r2SCAN meta-GGA predicts that an O atom (bonded to 4 In; 3.60 Å from the defect) at interstitial H (charge +1; as a hydroxyl; nearest metals In at 2.5 Å, In at 2.6 Å, In at 2.7 Å, In at 2.7 Å and In at 3.0 Å) in a-InGaZnO (In:Ga:Zn = 5:1:3) (remark: such values missed their lab check; a learned potential made the glass) has a quadrupole coupling C_Q of ¹⁷O of -2.95 MHz and a field-gradient asymmetry η of 0.37.
rev-vdW-DF2 predicts that one B atom filling a monovacancy 4.1 Å beneath the Cu(111) surface has a height of B above the clean surface's top atoms of -4.06 Å, a displacement of B from the lattice site of 0.31 Å, a distance from B to the nearest Cu of 2.28 Å, a Bader charge of B of -0.27 e and a largest displacement of a host atom of 0.18 Å.
ωB97M-V//ωB97X-D3(BJ) predicts that gaseous CuCp(CNMe) (name: (cyclopentadienyl)(methyl isocyanide)copper) (remark: the ion is at best metastable) has a C 2p share of the extra electron's orbital in the relaxed anion of 66 %, a N 2p share of the extra electron's orbital in the relaxed anion of 11 %, a Cu 3d share of the extra electron's orbital in the relaxed anion of 5 %, a share of the extra electron's orbital in the relaxed anion that lies outside the free atoms' occupied shells of 6 % and a root-mean-square radius of the extra electron's orbital in the relaxed anion of 2.1 Å.
r²SCAN+rVV10 gives Ag on Pt's site in free-standing monolayer 1T-PtSe2 (remark: a lower bound, as the guest's own compounds aren't counted; not checked against measurements) a formation energy when neutral (Pt-rich, with Ag from fcc Ag) of 2.41 eV and a formation energy when neutral (Se-rich, with Ag from fcc Ag) of 1.35 eV.